Simulation summary

Crystal & Case & Method & Remark & Result \\
\hline
4H-SiC (P63mc) with Al on 1.56% of the C sites (7.6×10²⁰ cm⁻³) & periodic array of neutral dopants, site beside 4 Si (hexagonal), at the undoped r2SCAN lattice, site symmetry 3m, no spin-orbit coupling & r²SCAN & not checked against measurements; another form is close in energy, and other methods may prefer it & band velocity relative to the undoped band's (corrected for the array's band folding, valence band, at the level that one hole per dopant would reach) 0.92; unfolded VB spectral weight retention at the one-hole-per-dopant level 80 %; share of the band on Al (valence band, at the level that one hole per dopant would reach) 0.3 %; share of the band on the replaced atom before doping (valence band, at the level that one hole per dopant would reach) 1.2 % \\
indium-doped SiGe (F-43m) with a dopant concentration of 7.3×10²⁰ atoms/cm³ (3.12% of the germanium replaced) & neutral dopants arranged periodically in an ordered alloy, fixed undoped r2SCAN cell, without spin-orbit interaction & LAK on r²SCAN geometries & not checked against measurements & band velocity at E$_{F}$ normalised to the undoped value after correction for band folding by the dopant array 0.97; fraction of spectral weight remaining in the unfolded band at the Fermi surface (FS) 79 %; relative In weight in the band's Fermi-surface states 8.0 %; host band weight on the substitution site before doping (at the Fermi surface) 1.8 % \\